Computed values

Bi<sub>2</sub>TiO<sub>5</sub> in Cmc2<sub>1</sub>, No. 36 was studied in PBEsol, where its computed minimum vertical gap between the valence and conduction bands equals 2.64 eV and its computed band gap including spin-orbit coupling equals 2.33 eV.
The (0001) facet of Hf<sub>3</sub>ZrO in R3, No. 146 (slab: large) was studied in BEEF-vdW, on RPBE's structures, where its ΔE_CO* (BEEF-vdW) equals -2.75 eV.
SmBi<sub>3</sub>O<sub>6</sub> in Pa-3, No. 205 was studied in HSE06 (remark: 4f levels left out), where its computed electronic band gap equals 3.93 eV.
Within r2SCAN, Al2IrGd in Cmcm is found to have a volumetric mass density of 8.69 g/cc, a signed distance to the hull of all other phases (positive above) of 22 meV atom⁻¹, a cohesive energy of 5.47 eV per atom and a DOS(E<sub>F</sub>) of 0.44 per eV per atom.
Within r2SCAN, the (0001) facet of Ba<sub>5</sub>In<sub>2</sub>Al<sub>3</sub>Sn in P-6m2, No. 187 is found to have a r2SCAN E<sub>ads</sub>(CH<sub>4</sub>, molecular) of -0.12 eV.
Hf<sub>3</sub>Co<sub>2</sub>Zn<sub>3</sub> in P-62m, No. 189 was studied in r2SCAN, where its magnetic moment per atom equals 0.00 μ_B/atom.
Ba<sub>2</sub>ThO<sub>4</sub> in Pbam, No. 55 was studied in the study of doping limits (r2SCAN, against HSE06's band edges), where its n-type Fermi-level pinning position below the conduction band edge equals -0.10 eV and its VBM-referenced Fermi energy at the hole-doping limit equals 0.93 eV.
Within r2SCAN, TiNb6Mo3 in C2/m is found to have a magnetic moment per atom of 0.00 μ_B/atom.